Computed values

An ordered monolayer of the carboxylic acid C7H6O2 (R-COOH → RCOO* + ½ H2, R = phenyl) on bare Co(0001) (3.81 molecules per nm², 2 per cell) was studied in rev-vdW-DF2, where its average number of molecule–surface bonds equals 2 per molecule and its mean d(O_mol–Co_surf) equals 1.96 angstrom.

Within rev-vdW-DF2, an ordered monolayer of the phosphonic acid C6H7O3P (R-PO(OH)2 → RPO3* + H2, R = phenyl) on bare (100)-oriented copper surface (grafting density 5.26 molecules/nm², 2 per simulation cell) is found to have an average number of molecule–surface bonds of 4 per molecule and a mean d(O_mol–Cu_surf) of 1.96 angstrom.

Within rev-vdW-DF2, an ordered monolayer of the carboxylic acid C7H6O2 (R-COOH → RCOO* + H*, R = phenyl, H* on a surface anion) on adsorbate-free α-Al2O3(0001) (grafting density 2.56 molecules/nm², 1 per simulation cell) is found to have an average number of molecule–surface bonds of 1 per molecule and a length of the bond between the molecule's oxygen atom and the surface aluminum atom of 1.76 angstrom.

Within rev-vdW-DF2, an ordered monolayer of the amine C6H7N (R-NH2 → RNH2*, R = phenyl) on bare monoclinic HfO2(001) (3.79 molecules per nm², 2 per cell) is found to have an average number of molecule–surface bonds of 1 per molecule and a mean d(N_mol–Hf_surf) of 2.38 angstrom.